First-principles data

The La–Y complex (La_Hf–Y_Hf) in ordered Hf0.5Zr0.5O2 (space group No. 7) (polar orthorhombic phase, Hf and Zr in alternate (001) planes, charge -1, spin 1/2, about C1 symmetry, nucleus: Y with 8 O at 2.15 to 2.94 Å, part of the defect, 2.22 Å from the atom with the most spin) was studied in DD-PBE0 on HSE06 geometries (remark: this charge is never the stable one), where its Voronoi spin population of the atom equals -0.006 electrons. Within RPBE on rescaled r2SCAN geometries, an unsupported (112) film with a thickness of 0.68 nm, made of niobium monoarsenide (space group No. 109) (6-atomic-layer slab with inequivalent surfaces, ordered Cl overlayer adsorbed on the Nb-terminated top at a coverage of 3.2 atoms nm⁻², current in the [11-1] direction at 300 K) (remark: not checked against measurements; functionals differ widely on its moments; very sensitive to the Fermi level) is found to have a width-normalized ballistic conductance of 0.984 G₀/nm, a ballistic conductance normalised to cross-sectional area of 0.111 ×10¹⁵ S/m², a (G_bal/A)/(G_bal/A)_bulk of 3.50, a σ/σ_bulk (same constant τ) of 1.50 and a relative contribution of the majority spin channel to the total ballistic conductance of 41 %. the reaction MoO2Br2* + Si* → MoO2Br* + SiBr* on Si-terminated Mo5Si3(110) was studied in harmonic transition-state theory on optB88-vdW//rev-vdW-DF2 (remark: the same calculation in rev-vdW-DF2 missed its lab check on barriers), where its log10 of the forward rate coefficient in s⁻¹ per surface site at 200 °C, for unit coverages of the reactants equals 4.8, its log10 of the forward rate coefficient in s⁻¹ per surface site at 300 °C, for unit coverages of the reactants equals 6.3, its log10 of the forward rate coefficient in s⁻¹ per surface site at 400 °C, for unit coverages of the reactants equals 7.3 and its log10 of the reverse rate coefficient in s⁻¹ per surface site at 300 °C, for unit coverages of the reacting species equals 0.3. the gas-phase ion-pair formation e⁻ + GeCl3(hfac) → GeCl2(hfac)⁺ + Cl⁻ + e⁻ (hfac: hexafluoroacetylacetonato) was studied in ωB97M-V//ωB97X-D3(BJ) (remark: not checked against measurements), where its thermochemical reaction threshold ΔE(0 K) equals 6.80 eV. antipolar orthorhombic Pbca HfO2 with cation fractions of 6.25% lanthanum and 6.25% niobium (ε_xx = ε_yy = 0% referred to the polar phase's (001) plane, this phase's own lowest-energy orientation, one SQS realization, Hf28La2Nb2O64) was studied in r2SCAN+rVV10, where its average effective coordination number of O equals 3.3 and its mean bond distance of O to its bonded neighbours equals 2.133 angstrom. Within DFT (r2SCAN), m-Hf0.5Zr0.5O2 (space group P21/c) with uncompensated oxygen vacancies at 3.12% of oxygen sites (ε_xx = ε_yy = -2% referred to the polar phase's (001) plane, this phase's own lowest-energy orientation, one SQS realization, Hf16Zr16O62) (remark: not checked against measurements) is found to have a mean static relative permittivity at constant strain of 18.2, an out-of-plane static permittivity at fixed strain, long axis along the film normal and twofold axis in plane of 15.5, an average high-frequency dielectric constant ε_∞ of 5.13, a lowest eigenvalue of the clamped static dielectric tensor of 15.3, an intermediate principal value of the clamped static dielectric tensor of 19.0 and an ε_max^S (static, largest principal value) of 20.4. Within HSE06 on r2SCAN geometries, an O atom (bonded to 1 In, 1 Ga and 2 Zn at 1.82 to 2.11 Å) in amorphous In-Ga-Zn oxide (In:Ga:Zn = 2:1:2) (defect-free, quenched sample 5) (remark: such values missed their lab check; a learned potential made the glass) is found to have a ¹⁷O quadrupole coupling constant (C_Q) of -3.01 MHz. Within RPBE//r2SCAN+rVV10, the reaction Ga(CH3)3(g) + H* → Ga(CH3)2* + CH4(g) (exchange with a surface group; the two bonds swap partners) at a surface Ge atom on H-covered Ge(111) (1.25 nm² cell) (remark: not checked against measurements) is found to have an energy barrier measured from the adsorbed state of 1.12 eV, a ΔE‡ measured from the infinitely separated reactants of 1.31 eV, a reverse activation energy from the adsorbed products of 1.91 eV and an effective energy barrier including the desorption step (largest climb from any state to any later state) of 1.31 eV. A Zn-for-Zr substitution (Zn_Zr) in baddeleyite (zirconium oxide) (defect charge of -2) was studied in HSE06 (partly with r2SCAN force constants) + T-matrix (remark: not checked against measurements; the defect's scattering is probably a little low; a charged defect's resonance can depend on the cell's size; the host's anharmonic force constants fit less well than usual), where its lowest phonon scattering resonance frequency (sharp or broad) from phase-shift analysis equals 2.7 THz. the reaction Al(CH3CH(CH2)CH3)(acac)* → Al(CH3CH(CH2)CH3)* + acac* on Al/Ru-terminated RuAl(110) (acac: acetylacetonate) was studied in harmonic transition-state theory on r2SCAN+rVV10//rev-vdW-DF2 (remark: the same calculation in rev-vdW-DF2 missed its lab check on barriers; DFT didn't follow the whole path; the slab's lower magnetic state isn't used), where its 200 °C forward rate constant, log10(k/s⁻¹) equals 3.0, its 300 °C forward rate constant, log10(k/s⁻¹) equals 5.0, its 400 °C forward rate constant, log10(k/s⁻¹) equals 6.4 and its log10 of the reverse rate coefficient in s⁻¹ per surface site at 300 °C, for unit coverages of the reacting species equals 10.4. Within rev-vdW-DF2//r2SCAN+rVV10, the reaction O-H* + WF6 → O-WF5* + HF (first ligand exchange) on AlN(10-10) surface with every top-layer Al capped by one OH and every top-layer N capped by one H (in-plane supercell area 0.93 nm²) (remark: r2SCAN+rVV10 missed its lab check on barriers; other bonds change too) is found to have an energy barrier measured from the adsorbed state of 0.30 eV and an effective energy barrier including the desorption step (largest climb from any state to any later state) of 0.66 eV. Within r2SCAN on HSE06 geometries, the Be–N complex (Be_Si–N_C) in 4H-carborundum (4H polytype, charge 0, spin 1/2, on the hexagonal site of C and the hexagonal site of Si, about Cs symmetry, nucleus: Si with 4 C at 1.86 to 1.89 Å, 1.86 Å from the atom with the most spin) (remark: the isotropic part lacks core polarization) is found to have an isotropic ²⁹Si hyperfine parameter A_iso of 22.6 MHz and a ²⁹Si anisotropic hyperfine parameter b (with A∥ = a + 2b) of 0.40 MHz. inward diffusion of N at the Si/Ti-terminated TiSi(210) surface (axes b < c < a, the most weakly bound atom of an adsorbed layer of 5.1 N atoms/nm² (5 per cell), with the others left on the surface, from its most stable site on the surface to that up to 2.15 Å deep) was studied in rev-vdW-DF2 (remark: not checked against measurements), where its ZPE-uncorrected overall barrier equals 1.14 eV, its zero-point energy (ZPE) contribution to the activation barrier equals -0.02 eV and its preexponential factor A at 300 °C equals 5.6e+12 s⁻¹. An I atom (in H2ISi; bonded to Si) of reacted SiH2I2 (split into H2ISi (on O) and I (on In)) on bare bixbyite In2O3(111) (coverage 0.56 per nm²) was studied in PBEsol ΔSCF on r2SCAN+rVV10 geometries (remark: not checked against measurements; other products may be lower), where its I 3d5/2 binding energy minus that of I bonded to Si in gaseous SiH2I2 equals -0.54 eV. Ga on As's site next to N on As's site in zinc-blende GaAs (space group F-43m) (charge -1, spin 1/2, about C1 symmetry, nucleus: Ga with 3 As at 2.44 to 2.48 Å and 1 Ga at 2.50 Å, 2.5 Å from the atom with the most spin) was studied in hybrid DFT (HSE06), where its Voronoi spin population of the atom equals 0.189 electrons, its site-projected net spin of s character (PAW sphere) equals 0.033 electrons, its site-projected net spin of p character (PAW sphere) equals 0.137 electrons and its d-orbital spin population in the atom's PAW sphere equals 0.010 electrons. Within r2SCAN ΔSCF, a Ga atom (with a share of the trapped electrons; neighbours O at 1.95, 1.97, 2.09 and 2.24 Å; nearest metal Zn at 2.34 Å; 3.68 Å from the defect) at interstitial H (charge -1; as a hydroxyl; nearest metals Zn at 2.5 Å, Ga at 2.5 Å, Zn at 2.6 Å, Ga at 2.8 Å and Ga at 3.0 Å) in a-GaZnO (Ga:Zn = 5:1) (remark: not checked against measurements; a learned potential made the glass; metals trap two of the electrons; without the cell's charged background, about 0.2 eV higher per unit of positive charge) is found to have a Ga 2p binding energy relative to the average for gallium in the defect-free film of -1.08 eV. Within DFT (r2SCAN), Ti in place of Al at the Σ11 (113)[1-10] symmetric tilt boundary of an L1_2 Al3Sc bicrystal (solute on the Al site 3.8 Å away from the interface plane, boundary area of 1.11 nm² per solute atom) (remark: not checked against measurements) is found to have a segregation energy relative to a substitutional site in bulk Al3Sc (negative = favorable segregation) of -0.11 eV. A primary Al recoil in aluminium antimonide (space group No. 216) (PKA bonded to 4 Sb, 144-atom supercell, 0 K, recoil along [1 1 0.17], 28° from the direction to a bonded neighbor, impact parameter 0.5 Å relative to the Al atom 4.3 Å ahead) was studied in r2SCAN molecular dynamics (remark: not checked against measurements; from the kinematics of one head-on collision with a free atom), where its minimum incident H ion energy to transfer the threshold displacement energy (any surviving defect) equals 108 eV, its minimum incident He ion energy to transfer the threshold displacement energy (any surviving defect) equals 33.3 eV, its minimum incident B ion energy to transfer the threshold displacement energy (any surviving defect) equals 18.4 eV, its minimum incident F ion energy to transfer the threshold displacement energy (any surviving defect) equals 15.5 eV, its minimum incident Ar ion energy to transfer the threshold displacement energy (any surviving defect) equals 15.6 eV and its minimum incident As ion energy to transfer the threshold displacement energy (any surviving defect) equals 19.3 eV. Within LAK on r2SCAN geometries, α-Ga2O3:Mo (R-3c) with Mo_Ga on 6.25% of Ga sites, 2.6×10²¹ cm⁻³ (neutral dopants on a regular lattice, r2SCAN cell of the dopant-free crystal, SOC off) (remark: not checked against measurements) is found to have a total magnetic moment per dopant of 3 Bohr magnetons, a Mo magnetic moment of 2.51 Bohr magnetons and a local magnetic moment on the neighbors of Mo of 0.14 Bohr magnetons. Within hybrid DFT (HSE06), the Ti–vacancy complex (Ti_Hf–V_O) in baddeleyite-type hafnium dioxide (lowest-energy structure taken separately for each charge) (remark: not checked against measurements) is found to have an E_f(strained) − E_f(unstrained) for q = +2 at E_F = E_VBM, hydrostatic ΔV/V_0 = -1.5% of -104 meV, an E_f(strained) − E_f(unstrained) for q = +2 at E_F = E_VBM, hydrostatic ΔV/V_0 = +1.5% of 69 meV, a change in defect formation energy at -2% biaxial strain in the (001) plane for charge state +2, with the Fermi level at the VBM of -362 meV, a change in defect formation energy at +2% biaxial strain in the (001) plane for charge state +2, with the Fermi level at the VBM of 129 meV, a formation energy change ΔE_form at the VBM for defect charge +2 (uniaxial stress ∥ [100], -1% strain) of -67 meV and a formation energy change ΔE_form at the VBM for defect charge +2 (uniaxial stress ∥ [100], +1% strain) of 60 meV. A Sb-for-Mg substitution (Sb_Mg) in ordered Mg0.125Zn0.875Se (space group No. 216) (atomically ordered alloy, growth limit most favourable to defect formation, antimony and magnesium chemical potentials of 0 and -2.46 eV, respectively, measured from the elements) was studied in r2SCAN with HSE06 band edges (remark: an unsure finite-size correction; not checked against measurements), where its defect formation energy ΔH_D,q (q = +3, E_F = E_V) equals -0.24 eV. Within HISS, Zn on Y's site in cubic Y2O3 (space group Ia-3) (on the Y site with 6 O neighbours at a mean 2.28 Å, net spin 1 μB at charge -2 and 0 μB at charge -3) (remark: it has rearranged away from the named sites; one charge is never the lowest (negative U); this method missed its lab check) is found to have a (2-/3-) thermodynamic transition level above the valence band edge of 5.91 eV and a (2-/3-) thermodynamic transition level below the conduction band edge of 0.51 eV. Within DFT (r2SCAN), the C–C complex (C_Al–C_Al) in alpha-aluminium oxide (charge +4, Ci symmetry, local vibrational mode: the 4th highest of 6, shared by the defect's C and C) is found to have a fractional contribution of one of the defect's two carbon atoms to the kinetic energy of the mode of 0.39, a fraction of the mode's kinetic energy on the other of the two defect C atoms of 0.36, a fractional contribution to the mode's kinetic energy from the largest contributor of 4 oxygen atoms 1.32 Å from the defect's carbon of 0.06, a fractional contribution to the mode's kinetic energy from the 2nd largest contributor of 4 oxygen atoms 1.32 Å from the defect's carbon of 0.06, a mode kinetic energy fraction on O at 1.32 Å from the defect C atom (3rd highest value among 4 such neighbors) of 0.05 and a 4th largest fractional contribution to the kinetic energy of the mode among the 4 oxygen atoms 1.32 Å from the defect's carbon atom of 0.04. Within r2SCAN+rVV10, a free-standing α-PbO2-type (Pbcn) GeO2(110) slab with 4 cation layers (hkl in the 4.3 × 5.3 × 4.8 Å cell setting, 2 HF/33 Å² adsorbed on each face) (remark: the same calculation in HSE06 missed its lab check; sensitive to the arrangement of H; the k-mesh can miss a band edge) is found to have an average bulk-referenced IP of the two surfaces of 8.60 eV. The etch step (*O)SiF3 + HF(g) + NH3(g) → *OH + NH3(g) + SiF4(g) (HF breaking the last Si-O back bond, with NH3 as the proton's relay; once the site has reacted with 2 HF) on α-quartz SiO2(10-10) with a vicinal silanol density of 7.6 nm⁻² (A_cell = 1.31 nm²) was studied in RPBE//r2SCAN+rVV10 (remark: r2SCAN+rVV10 missed its lab check on barriers; a higher saddle may lie on the way), where its transition-state energy minus the sum of the isolated reactant energies equals 0.62 eV and its reverse activation energy relative to the adsorbed products equals 1.44 eV. Within r2SCAN+rVV10, the reaction Si-O + H2S → Si-SH + H-O of one molecule with one Si-O bond in organosilicate glass (SiCOH) with 25% of its bridges as Si-CH2-Si (Si32C16O48H32 model) (product of attack on a representative 1.63 Å Si–O bond, attacked Si initially coordinated by 4 O, leaving O by 2 Si at 144° to that bond) (remark: the glass is a bond-switching model) is found to have a Bader charge on the attacked Si atom of 3.15 e, a Bader charge q(O) of the leaving atom of -1.44 e, a net Bader charge on the reacting molecule's S of -0.63 e and a Bader effective charge of the H atom that undergoes transfer of 0.64 e. The removal of one surface atom as IrO2(g) on Ir(100) surface carrying 20.4 adsorbed oxygen atoms per nm², with no termination before adsorption (1.18 nm² slab cell) was studied in RPBE//r2SCAN+rVV10 (remark: not checked against measurements; a rebuilt layer, which a real surface needn't reach; an upper bound; its electronic state is in doubt; r2SCAN+rVV10's magnetism here may be an artefact; this coverage is unstable against its neighbours, or a lower structure was missed), where its ΔE_removal at the most favorable site found, with any ligands drawn from the surface equals 2.76 eV. Within hybrid DFT (HSE06), interstitial-type O defect near the boundary of non-crystalline HfO2 on non-crystalline InGaZnO4 (3.2 Å into the amorphous HfO2 from interface 2, bonded to 1 Hf + 1 O at charge +2, bonded to 1 Ga + 2 In + 1 Zn at charge -2) (remark: one site in one model; a metastable level; the glass itself may hold the carrier; the defect moves or rebonds away from this site; its depth differs with its charge; this method missed its lab check) is found to have an ε(+1/0) − E_VBM, a-InGaZnO4 of 0.55 eV, a separation between the amorphous InGaZnO4 conduction-band edge and the +1/0 trap level, E_C − E_t of 2.07 eV, an ε(+1/0) − E_VBM, a-HfO2 of 0.05 eV and a separation between the amorphous HfO2 conduction-band edge and the +1/0 trap level, E_C − E_t of 5.50 eV. Within ωB97M-V/C-PCM//B3LYP-D4, wet-chemical cleavage of Si(OSiH3)(SiH3)2-H at the Si-H bond by OH⁻ together with N(CH3)4⁺ in aqueous medium, as a model of native oxide on Si (3 additional explicit water molecules, 1 M preassociated etchant, associative pathway) (remark: this method missed its lab check) is found to have a free energy of the pre-reaction complex with respect to the isolated reactants at 25 °C of 33.6 kJ mol⁻¹, a ΔG at 25 °C from the separated reactants to the first transition state (Si–O bond formation with hydrogen transfer) of 20.5 kJ mol⁻¹, a Gibbs free energy at 25 °C of adduct intermediate Int1 referenced to the infinitely separated reactants of -11.1 kJ mol⁻¹, a second-intermediate free energy referenced to the free reactants (bond broken, entering group bonded to the centre, 25 °C) of 11.2 kJ mol⁻¹ and a relative Gibbs energy of the post-reaction complex (25 °C, separated reactants as zero) of -101.4 kJ mol⁻¹. Ga on Ti's site next to a vacancy of O in rutile TiO2 (space group P42/mnm) (charge 0, spin 1/2, about C1 symmetry, nucleus: O with 3 Ti at 1.84 to 2.02 Å, 2.02 Å from the atom with the most spin) was studied in DD-PBE0 on HSE06 geometries (remark: the defect's images may have set the spin's place), where its isotropic hyperfine parameter a for ¹⁷O equals 5.58 MHz, its ¹⁷O dipolar hyperfine coupling T (A∥ = a_iso + 2T) equals -2.69 MHz, its nuclear quadrupole coupling constant of ¹⁷O equals -1.25 MHz and its Voronoi spin population of the atom equals 0.014 electrons. Within DFT (r2SCAN), the P–P complex (P_N–P_N) in gallium(III) nitride (charge +2, Cs symmetry, atom: the defect's P, with 4 Ga and 1 P as neighbours) is found to have an on-site force constant along the stiffest axis (all other atoms fixed) of 20.8 eV/Å², a self-force constant along the middle principal axis with the rest of the lattice frozen of 19.3 eV/Å² and a smallest eigenvalue of the on-site force-constant matrix with all other atoms held fixed of 7.72 eV/Å². Within RPBE on r2SCAN geometries, Hf on Ti's site in amorphous Ti35Al15N50 (mean over sites) (remark: not checked against measurements; a learned potential made the glass; some hops don't start from their lowest state; only 2 sites gave a value; sites were chosen for an easy hop of the host's atom) is found to have a vacancy binding energy, E_b, with a neighbouring Ti vacancy (positive if attractive) of 0.13 eV and a vacancy-assisted diffusion activation energy measured from the Ti self-diffusion value (difference of migration barriers, less the binding to the vacancy) of -0.43 eV.